Computed values

formula, system, functional, remark, energy to remove a neutral HfF fragment to infinity without any relaxation [eV]
"rearranged form of bare monoclinic HfO2(001), then modified (O replaced by 2 F: 0.9 per nm²)", "recoil ejection of HfF from the surface, kick along the outward normal to the group HfF as a whole with ligands that it shared with its neighbours, which has 5 Hf-O and 1 F-Hf bonds to the surface and whose Hf lies 1.20 Å below the highest atom, 1.06 nm² cell at 0 K", PBEsol on r²SCAN geometries, not checked against measurements, 22.39